Calculated properties

| formula | system | method | N height above the topmost atoms of the clean surface [Å] | shortest N–Si distance [Å] | shortest N–Ti distance [Å] | Bader effective charge of N [e] |
|---|---|---|---|---|---|---|
| transition state for diffusion of N into the Si/Ti-terminated C54-TiSi2(131) surface | axes a < b < c, 1.4 N atoms/nm², between its most stable site on the surface and that up to 2.15 Å deep | rev-vdW-DF2 | -0.47 | 1.79 | 1.90 | -1.85 |